At the rev-vdW-DF2 level, the TS for inward diffusion of P at Pd(100) (1.6 P/nm², most stable surface site ↔ most stable subsurface site within the top 2.15 Å) (remark: the saddle leads to a state with a displaced host atom) shows a distance from the phosphorus atom to its nearest palladium neighbor of 2.18 Å.